According to LAK, Cd4 O8 Si1 Sn1 [F-43m, No. 216] has a calculated band gap of 1.2 eV.
At the PBE level, Cd1 Pb1 S1 Se1 [P63mc, No. 186] (under uniaxial strain of -2.25% in the [0001] direction, other dimensions fixed) (remark: doubtful) shows a relative permittivity ε_r (electronic contribution, averaged over directions) of 8.464 and a zero-frequency electronic refractive index (directional average) of 2.909.
At the PBEsol level, As1 Nb1 O6 Sr2 [P4/mmm, No. 123] (with the lattice vectors of Sr2SbNbO6) shows a calculated band gap of 0.0 eV.
According to PBEsol, Ba1 Hg1 O2 [R-3m, No. 166] has a calculated band gap of 2.5 eV.
According to PBEsol, Bi1 Cl4 Tl1 [Cmmm, No. 65] has a directionally averaged hole effective mass (harmonic mean) of 0.623 m_e.
At the HSE06@PBE level, B2 In1 P3 [R3, No. 146] (biaxially strained by -1% in the (11-20) plane) shows a calculated band gap of 1.1 eV.
At the PBEsol level, Hf1 N5 Ti2 V2 [R-3m, No. 166] (+0.8% strain applied along the [0001] axis) shows a V/N of 9 Å³/atom.
At the PBEsol level, zinc-blende aluminium phosphide [F-43m, No. 216] shows a V/N of 20 Å³/atom.